AgTa2Re2O12 (space group C2) by r2SCAN meta-GGA → enthalpy of formation -2.11 eV atom⁻¹